Relaxed structures from a DFT study of these cases:
- an O vacancy with added 2 H near the interface of amorphous ZrO2 on amorphous SiO2
- an O vacancy near the interface of amorphous ZrO2 on amorphous SiO2

They can include metastable forms and reference structures, such as a clean host or a free molecule. Learned potentials proposed many of the starting structures, and made any amorphous part.

A periodic cell (H2O149Si35Zr40, charge +1, net moment 1 μB), relaxed in HSE06:
226
Lattice="11 0 0 0 11 0 0 0 24.5741" pbc="T T T"
Zr 8.052 7.395 0.023
Si 7.961 2.323 0.221
O 7.014 3.671 0.168
Zr 3.248 10.721 0.309
O 0.666 8.652 0.445
O 1.176 3.246 0.557
Zr 4.311 7.563 0.93
O 7.016 1.205 0.978
O 9.274 2.769 1.091
Zr 10.633 4.647 1.116
O 8.751 5.757 1.234
O 6.221 8.013 1.244
O 1.533 0.223 1.349
Zr 10.744 10.257 1.287
O 8.975 8.655 1.443
Zr 7.243 10.035 1.553
O 3.942 0.816 1.943
O 3.381 9.226 1.992
O 9.043 0.099 2.062
Zr 2.213 2.1 2.101
O 0.542 5.934 2.343
O 4.143 3.284 2.491
O 3.392 6.646 2.495
Zr 5.63 1.894 2.754
Zr 7.804 4.917 2.808
O 0.187 1.636 3.04
O 7.358 2.938 3.025
O 0.183 9.039 2.99
O 5.837 10.753 3.019
Zr 9.234 1.876 3.158
O 9.734 4.153 3.182
Zr 1.685 7.644 3.328
O 1.664 3.61 3.392
O 7.562 9.128 3.397
O 5.89 5.362 3.491
Zr 9.344 8.229 3.535
Zr 3.728 10.436 3.614
Zr 3.857 4.96 3.652
O 2.542 1.017 4.006
O 8.214 6.495 4.02
Zr 0.276 5.027 4.345
O 8.232 0.561 4.498
O 2.151 5.98 4.641
O 10.915 7.12 4.607
O 2.773 8.745 4.596
O 5.287 1.641 4.695
Zr 1.062 2.043 4.995
Zr 6.736 10.074 4.976
O 9.883 2.389 5.294
O 4.719 10.128 5.346
O 3.76 3.82 5.353
Zr 6.583 6.171 5.426
O 9.178 8.894 5.482
O 0.209 0.194 5.559
O 7.348 4.307 5.605
O 4.507 6.245 5.571
O 6.21 8.161 5.583
O 1.157 3.888 5.829
O 10.002 5.254 5.979
Zr 9.225 0.459 6.246
Zr 4.239 8.269 6.272
Zr 4.323 2.148 6.384
Zr 9.961 7.285 6.495
Zr 8.867 3.702 6.601
Zr 2.694 5.142 6.619
O 2.259 1.463 6.706
O 7.396 10.652 6.841
O 8.028 6.65 7.022
Zr 1.246 10.555 7.14
O 0.378 8.532 7.251
O 8.382 1.884 7.411
O 2.795 9.357 7.413
O 5.757 2.823 7.603
O 0.96 5.899 7.686
O 3.312 6.827 7.712
O 4.722 0.554 7.754
O 3.249 3.704 7.965
O 10.381 10.918 7.996
O 5.073 8.7 8.106
O 0.302 3.123 8.271
Zr 6.681 1.008 8.352
O 5.744 5.716 8.364
O 8.863 4.284 8.62
Zr 1.651 7.673 8.617
O 2.009 0.235 8.972
Zr 1.952 2.292 8.998
Zr 7.712 6.078 8.972
Zr 4.003 10.233 9.121
Zr 10.957 4.787 9.246
O 9.77 6.703 9.186
Zr 5.067 3.882 9.404
Zr 4.81 7.222 9.53
O 6.151 10.481 9.668
O 3.143 8.424 9.826
O 8.563 0.951 9.909
O 6.887 7.626 9.888
O 0.516 9.008 9.949
Zr 10.432 10.729 9.938
O 3.748 2.273 9.967
O 6.371 2.288 9.98
O 1.086 6.367 10.252
O 6.916 4.718 10.376
O 3.888 5.569 10.411
Zr 8.132 3.177 10.541
O 1.483 3.814 10.569
H 8.126 0.657 10.749
O 0.285 1.333 10.672
O 9.157 9.294 10.795
O 9.969 4.023 10.964
Zr 10.436 7.574 10.951
Zr 7.095 9.35 11.023
O 3.989 10.873 11.325
O 5.101 8.527 11.367
Zr 2.364 5.465 11.822
O 8.852 6.639 11.829
Zr 4.171 2.053 11.919
Zr 0.223 2.805 12.036
O 7.454 10.997 12.131
H 3.523 3.915 12.284
Si 4.243 9.582 12.274
O 8.312 2.407 12.377
O 2.217 1.83 12.602
O 0.656 7.04 12.587
O 5.792 1.879 13.015
O 7.273 8.269 13.037
O 2.922 9.05 13.018
Si 7.306 1.313 13.071
O 0.944 4.349 13.302
O 3.345 6.26 13.347
Si 8.393 7.08 13.289
O 5.299 9.91 13.497
O 0.081 1.968 13.865
Si 1.567 1.372 14.032
O 9.648 7.811 14.017
Si 0.192 7.299 14.131
O 7.733 5.958 14.226
Si 6.229 8.801 14.223
O 1.401 10.795 14.151
Si 2.2 9.445 14.418
O 7.72 0.953 14.595
O 9.523 4.152 14.595
Si 4.298 6.279 14.637
O 5.382 7.501 14.592
Si 0.125 4.454 14.751
O 4.977 4.809 14.764
O 1.094 8.392 14.845
O 2.591 1.903 15.145
O 0.282 6.023 15.078
Si 8.284 4.896 15.332
O 7.198 9.464 15.324
O 3.252 9.585 15.616
O 7.107 3.906 15.843
Si 7.819 10.909 15.81
O 0.572 3.726 16.107
Si 5.498 3.975 16.059
O 3.566 6.526 16.071
O 4.86 2.496 16.205
O 9.333 10.885 16.395
Si 3.374 1.975 16.558
O 8.815 5.726 16.609
O 6.942 0.304 17.107
O 0.419 1.309 17.157
Si 3.465 9.979 17.164
O 3.31 0.564 17.309
Si 0.919 2.849 17.412
O 4.966 4.744 17.393
O 2.527 2.945 17.537
Si 4.306 6.226 17.488
O 4.976 9.683 17.547
Si 10.071 0.563 17.675
O 5.586 7.171 17.729
Si 8.953 5.725 18.211
O 2.55 9.112 18.162
Si 6.277 10.326 18.197
O 9.2 1.706 18.448
O 10.322 6.451 18.647
O 7.156 9.034 18.636
O 3.253 6.553 18.664
O 0.227 3.326 18.796
O 8.792 4.233 18.777
O 10.359 10.45 18.808
O 7.805 6.538 18.938
Si 6.59 7.541 18.927
Si 9.699 3.016 19.269
Si 2.666 7.944 19.284
O 5.989 0.177 19.529
O 1.222 7.679 19.864
Si 10.719 7.185 20.027
Si 9.854 10.11 20.311
O 5.917 7.34 20.379
O 9.85 8.501 20.423
O 3.596 8.429 20.532
O 8.377 10.678 20.631
Si 6.944 0.396 20.804
O 9.552 2.833 20.882
O 7.111 1.981 21.005
O 10.567 6.108 21.239
Si 4.683 7.574 21.383
O 10.857 10.835 21.369
Si 8.241 2.77 21.839
O 3.957 6.216 21.89
O 6.191 10.81 22.101
O 7.71 4.24 22.238
O 5.309 8.4 22.648
O 1.069 7.503 22.734
Si 0.396 0.303 22.809
O 0.982 1.831 22.787
Si 10.723 6.547 22.791
O 2.578 4.061 22.984
O 5.16 4.165 22.964
Si 3.844 5.106 23.084
O 1.691 10.263 23.148
Si 6.058 9.713 23.246
O 8.431 1.993 23.268
O 9.446 7.398 23.257
Si 6.646 4.58 23.416
Si 1.942 2.763 23.724
Si 1.557 8.665 23.704
O 6.747 6.117 23.811
O 10.875 5.345 23.867
O 10.402 0.026 24.026
O 7.464 9.374 23.99
O 3.115 8.618 24.145
O 3.038 1.758 24.386
O 3.867 5.916 24.478
O 5.21 10.288 24.514

A periodic cell (H2O149Si35Zr40), relaxed in HSE06:
226
Lattice="11 0 0 0 11 0 0 0 24.5741" pbc="T T T"
O 6.987 3.663 0.049
Zr 8.032 7.359 0.093
Si 7.961 2.362 0.177
Zr 3.282 10.779 0.257
O 1.171 3.278 0.541
O 0.698 8.736 0.473
Zr 4.312 7.601 0.894
O 7.027 1.249 0.957
O 9.271 2.802 1.057
Zr 10.579 4.654 1.151
O 6.223 8.006 1.208
O 1.597 0.276 1.301
Zr 10.781 10.367 1.317
O 8.677 5.805 1.42
O 8.992 8.709 1.417
Zr 7.255 10.088 1.503
O 3.983 0.886 1.888
O 3.398 9.273 1.938
O 9.028 0.131 2.036
Zr 2.238 2.144 2.067
O 0.567 5.936 2.312
O 4.181 3.366 2.524
O 3.426 6.697 2.473
Zr 5.662 1.967 2.773
O 0.186 1.58 2.951
O 7.371 3.024 3.022
O 0.21 9.124 2.967
O 5.845 10.822 2.995
Zr 9.245 1.92 3.134
O 9.785 4.148 3.212
Zr 7.851 5.034 3.15
Zr 1.689 7.694 3.276
O 7.521 9.135 3.332
O 1.612 3.578 3.387
Zr 9.343 8.313 3.469
Zr 3.736 10.473 3.553
Zr 3.958 5.062 3.684
O 5.934 5.481 3.676
O 2.576 1.059 3.945
O 8.37 6.642 4.239
Zr 0.324 5.058 4.337
O 8.23 0.613 4.444
O 10.972 7.191 4.51
O 2.773 8.791 4.549
O 2.177 6.015 4.607
O 5.358 1.731 4.735
Zr 6.736 10.1 4.91
Zr 1.108 2.077 4.954
O 9.972 2.382 5.241
O 4.726 10.166 5.276
O 3.858 3.901 5.367
O 9.244 9.104 5.389
O 0.302 0.206 5.507
O 7.536 4.422 5.568
O 4.426 6.352 5.602
O 6.201 8.186 5.593
O 1.228 3.92 5.817
Zr 6.52 6.208 5.831
O 10.099 5.322 5.985
Zr 9.291 0.414 6.162
Zr 9.975 7.384 6.328
Zr 4.21 8.37 6.261
Zr 4.44 2.223 6.442
Zr 9.006 3.683 6.641
Zr 2.73 5.239 6.586
O 2.321 1.547 6.682
O 7.376 10.67 6.759
O 8.138 6.902 7.043
Zr 1.24 10.581 7.137
O 0.422 8.47 7.202
O 8.466 1.846 7.32
O 2.795 9.42 7.412
O 4.759 0.584 7.657
O 3.335 6.908 7.731
O 5.86 2.828 7.849
O 1.067 5.809 7.797
O 3.354 3.759 7.901
O 10.42 10.887 7.921
O 5.9 5.922 7.975
O 5.086 8.832 8.104
O 0.226 3.111 8.215
Zr 6.809 0.849 8.33
O 8.902 4.445 8.517
Zr 1.625 7.64 8.669
Zr 1.997 2.381 8.772
Zr 7.821 6.247 8.943
O 2.011 0.359 8.955
Zr 3.941 10.34 9.123
Zr 10.896 4.76 9.274
O 9.84 6.711 9.292
Zr 5.01 3.962 9.404
O 8.227 10.648 9.419
Zr 4.848 7.344 9.469
H 7.892 2.034 9.651
O 6.924 7.771 9.822
O 3.146 8.472 9.812
O 5.831 10.816 9.812
O 3.679 2.34 9.926
O 0.456 8.941 9.904
Zr 10.176 10.548 9.917
O 6.783 4.942 10.165
O 3.92 5.589 10.287
O 1.124 6.316 10.316
O 1.398 3.725 10.515
O 10.78 1.132 10.862
O 5.83 2.809 10.88
Zr 7.841 3.414 10.924
Zr 7.192 9.598 10.88
O 9.846 3.912 10.986
Zr 10.466 7.536 11.081
O 9.264 9.169 11.187
O 5.135 8.618 11.274
O 3.831 10.866 11.438
Zr 2.33 5.395 11.816
O 8.852 6.445 11.812
Zr 4.178 1.923 11.871
Zr 0.182 2.693 11.971
H 3.557 3.845 12.136
O 7.346 0.001 12.251
Si 4.234 9.53 12.273
O 2.178 1.804 12.517
O 0.739 6.957 12.641
O 7.967 2.515 12.653
O 7.278 8.194 12.983
O 2.926 8.915 13.007
Si 7.102 1.257 13.229
Si 8.372 6.998 13.232
O 5.523 1.638 13.265
O 0.94 4.307 13.261
O 3.392 6.15 13.298
O 5.255 9.804 13.53
O 0.103 1.94 13.864
Si 1.596 1.358 13.984
O 9.66 7.692 13.952
O 1.528 10.78 14.148
O 7.719 5.889 14.204
Si 0.208 7.235 14.157
Si 6.249 8.707 14.169
Si 2.223 9.371 14.397
O 9.541 4.13 14.604
Si 4.328 6.191 14.601
O 5.416 7.395 14.561
O 7.631 0.905 14.718
Si 0.151 4.397 14.725
O 4.996 4.716 14.756
O 1.038 8.402 14.841
O 2.636 1.944 15.063
O 0.336 5.962 15.102
Si 8.297 4.871 15.333
O 7.188 9.36 15.315
O 3.275 9.424 15.608
O 7.131 3.885 15.886
Si 7.774 10.796 15.853
O 3.574 6.449 16.025
O 0.598 3.665 16.082
Si 5.517 3.915 16.07
O 4.899 2.43 16.229
O 9.298 10.785 16.422
Si 3.392 1.923 16.493
O 8.828 5.738 16.592
O 0.405 1.242 17.111
Si 3.427 9.896 17.137
O 6.897 0.175 17.153
O 3.29 0.484 17.18
Si 0.933 2.773 17.374
O 4.944 4.685 17.388
O 2.54 2.852 17.51
Si 4.3 6.175 17.452
Si 10.062 0.506 17.657
O 5.6 7.096 17.696
O 4.897 9.592 17.659
O 2.451 9.08 18.128
Si 8.966 5.703 18.194
Si 6.222 10.236 18.257
O 9.198 1.662 18.419
O 3.243 6.541 18.614
O 8.83 4.192 18.712
O 10.319 6.438 18.669
O 7.115 8.956 18.692
O 0.251 3.253 18.764
O 10.378 10.426 18.815
O 7.8 6.467 18.946
Si 6.569 7.45 18.929
Si 9.717 2.972 19.228
Si 2.646 7.921 19.25
O 5.955 0.12 19.571
O 1.239 7.612 19.899
Si 10.72 7.164 20.054
Si 9.859 10.104 20.316
O 5.874 7.224 20.365
O 9.873 8.497 20.439
O 3.613 8.449 20.455
O 8.371 10.652 20.611
Si 6.95 0.387 20.805
O 9.567 2.819 20.841
O 7.131 1.973 20.955
O 10.538 6.113 21.281
Si 4.658 7.584 21.35
O 10.839 10.858 21.371
Si 8.252 2.773 21.794
O 3.868 6.278 21.882
O 7.699 4.245 22.145
O 6.225 10.851 22.136
O 5.316 8.433 22.583
Si 0.391 0.34 22.804
O 0.973 1.87 22.762
Si 10.673 6.583 22.83
O 1.026 7.532 22.775
O 5.14 4.228 22.866
O 2.548 4.112 22.963
Si 3.82 5.147 23.057
O 1.688 10.301 23.122
O 8.457 2.012 23.227
Si 6.083 9.708 23.234
Si 6.639 4.597 23.328
O 9.406 7.442 23.289
Si 1.927 2.806 23.703
O 6.778 6.126 23.741
Si 1.549 8.711 23.71
O 10.787 5.375 23.906
O 10.414 0.079 24.032
O 7.477 9.359 23.981
O 3.123 8.656 24.096
O 3.054 1.812 24.326
O 3.88 5.937 24.459
O 5.241 10.277 24.512

A periodic cell (H2O149Si35Zr40, charge +3, net moment 1 μB), relaxed in HSE06:
226
Lattice="11 0 0 0 11 0 0 0 24.5741" pbc="T T T"
Si 7.889 2.349 0.235
O 6.965 3.728 0.244
Zr 3.197 10.734 0.309
O 0.583 8.675 0.443
O 1.119 3.262 0.579
O 6.946 1.235 1.003
Zr 4.246 7.565 0.955
O 9.203 2.793 1.106
Zr 10.6 4.675 1.097
O 8.74 5.798 1.184
O 6.151 8.043 1.249
Zr 10.695 10.284 1.298
O 1.496 0.225 1.365
O 8.908 8.672 1.422
Zr 7.162 10.04 1.541
O 3.913 0.812 1.947
O 3.317 9.216 2.029
O 8.974 0.101 2.083
Zr 2.182 2.103 2.091
O 0.514 5.937 2.366
O 4.086 3.274 2.53
O 3.329 6.632 2.548
Zr 7.733 4.891 2.671
Zr 5.577 1.892 2.771
O 0.129 1.653 3.035
O 0.115 9.031 2.993
Zr 9.174 1.875 3.145
O 7.304 2.938 3.064
O 5.791 10.758 3.058
O 9.662 4.179 3.165
Zr 1.618 7.648 3.35
O 1.641 3.617 3.435
O 7.481 9.095 3.375
O 5.826 5.322 3.454
Zr 9.267 8.195 3.455
Zr 3.686 10.431 3.623
Zr 3.77 4.952 3.684
O 8.134 6.448 3.947
O 2.475 1 3.959
Zr 0.208 5.019 4.34
O 8.162 0.546 4.527
O 10.823 7.119 4.585
O 2.726 8.727 4.63
O 5.217 1.637 4.734
O 2.069 5.97 4.725
Zr 1.021 2.029 4.972
Zr 6.709 10.021 4.977
O 9.812 2.4 5.282
Zr 6.519 6.151 5.318
O 3.69 3.796 5.445
O 9.038 8.879 5.431
O 4.684 10.097 5.369
O 4.454 6.221 5.535
O 0.137 0.192 5.57
O 6.148 8.125 5.612
O 7.189 4.295 5.717
O 1.065 3.863 5.876
O 9.929 5.275 5.968
Zr 9.176 0.481 6.24
Zr 4.166 8.223 6.24
Zr 4.263 2.097 6.397
Zr 9.842 7.326 6.43
Zr 8.791 3.725 6.545
O 2.26 1.385 6.584
Zr 2.591 5.067 6.658
O 7.367 10.619 6.9
O 7.944 6.608 7.04
O 0.266 8.522 7.217
Zr 1.182 10.598 7.163
O 8.281 1.919 7.37
O 2.684 9.309 7.431
O 5.716 2.802 7.723
O 3.211 6.785 7.706
O 4.71 0.544 7.8
O 0.883 5.841 7.783
O 10.354 10.99 8.031
O 3.231 3.615 8.131
O 4.986 8.653 8.131
Zr 6.675 0.944 8.33
O 0.369 3.122 8.403
O 5.604 5.639 8.436
O 8.888 4.249 8.631
Zr 1.542 7.686 8.586
O 2.121 0.306 8.927
Zr 7.651 6.072 8.963
Zr 3.892 10.146 9.06
Zr 1.91 2.304 9.247
Zr 10.918 4.814 9.311
O 9.674 6.686 9.264
Zr 5.046 3.856 9.38
Zr 4.686 7.149 9.541
O 8.554 1.101 9.824
O 6.832 7.632 9.832
O 6.047 10.552 9.823
O 3.031 8.346 9.851
O 0.357 9.093 9.88
Zr 10.229 10.891 9.997
O 6.245 2.194 10.102
Zr 8.219 3.064 10.295
O 6.887 4.576 10.264
O 0.991 6.451 10.292
O 3.752 2.411 10.511
O 3.774 5.492 10.543
O 0.427 1.38 10.601
O 1.385 3.938 10.704
Zr 10.335 7.683 10.943
O 9.065 9.383 10.92
O 9.867 3.841 11.07
Zr 7.008 9.245 11.102
O 3.857 10.562 11.244
H 3.25 2.507 11.366
O 5.043 8.235 11.39
Zr 5.484 0.925 11.601
Zr 2.141 5.581 11.847
O 8.764 6.663 11.817
O 7.364 0.125 12.244
Zr 0.208 2.695 12.173
Si 4.129 9.282 12.221
O 7.409 2.577 12.545
O 2.143 2.264 12.558
O 0.57 7.077 12.607
O 9.734 1.415 12.804
O 2.848 8.745 13.013
H 7.187 3.311 13.132
O 7.19 8.23 13.086
Si 8.19 1.186 13.158
O 4.484 1.456 13.22
Si 8.31 7.029 13.296
O 0.731 4.306 13.43
O 3.266 6.006 13.422
O 5.177 9.772 13.422
Si 2.949 1.493 13.714
O 2.184 0.064 13.889
Si 0.114 7.473 14.138
O 9.525 7.776 14.057
O 7.659 5.865 14.194
Si 6.12 8.738 14.262
Si 2.238 9.524 14.323
O 5.291 7.416 14.606
O 0.8 8.853 14.583
O 7.827 0.958 14.692
Si 4.229 6.159 14.71
O 9.522 4.238 14.791
Si 0.111 4.644 14.913
O 4.976 4.723 14.888
O 2.777 2.251 15.117
O 0.366 6.232 15.126
O 7.08 9.49 15.315
Si 8.229 4.972 15.444
O 3.139 9.338 15.632
Si 7.8 10.859 15.894
O 7.114 3.93 15.97
O 3.495 6.438 16.129
O 0.601 3.87 16.217
Si 5.504 3.963 16.237
O 4.941 2.468 16.467
O 9.309 10.797 16.471
Si 3.389 2.021 16.599
O 8.695 5.934 16.635
O 6.917 0.31 17.148
O 3.152 0.514 17.07
O 0.328 1.376 17.111
Si 3.384 9.937 17.117
Si 0.893 2.874 17.466
O 4.949 4.774 17.526
O 4.915 9.752 17.49
O 2.5 2.898 17.622
Si 4.234 6.233 17.568
Si 10.034 0.588 17.708
O 5.489 7.221 17.776
Si 8.882 5.813 18.241
O 2.514 9.142 18.202
Si 6.192 10.35 18.222
O 9.136 1.735 18.444
O 8.785 4.277 18.684
O 10.247 6.546 18.653
O 3.166 6.577 18.722
O 7.061 9.056 18.671
O 0.19 3.314 18.854
O 10.354 10.515 18.865
O 7.71 6.545 19.012
Si 6.505 7.564 18.98
Si 9.635 3.05 19.264
Si 2.597 7.983 19.334
O 5.886 0.209 19.541
O 1.14 7.766 19.892
Si 10.646 7.255 20.047
Si 9.78 10.162 20.342
O 5.839 7.367 20.43
O 9.755 8.552 20.452
O 3.522 8.457 20.588
O 8.297 10.743 20.615
Si 6.854 0.437 20.81
O 9.432 2.901 20.872
O 7.001 2.022 21.024
O 10.515 6.143 21.229
Si 4.606 7.595 21.431
O 10.766 10.87 21.419
Si 8.136 2.814 21.845
O 3.895 6.23 21.933
O 6.113 10.827 22.105
O 7.618 4.279 22.28
O 1.028 7.526 22.738
O 5.236 8.418 22.698
Si 0.333 0.336 22.84
O 0.924 1.859 22.805
Si 10.69 6.563 22.781
O 2.507 4.081 23.001
O 5.082 4.17 23.038
Si 3.77 5.12 23.121
O 9.402 7.404 23.244
O 1.628 10.291 23.172
O 8.332 2.032 23.278
Si 5.992 9.74 23.256
Si 6.565 4.61 23.466
Si 1.882 2.784 23.739
Si 1.494 8.689 23.716
O 10.853 5.362 23.857
O 6.651 6.147 23.86
O 7.409 9.405 23.986
O 10.343 0.082 24.066
O 3.05 8.643 24.179
O 2.975 1.783 24.42
O 3.774 5.927 24.519
O 5.171 10.318 24.545
Zr 7.998 7.43 24.553
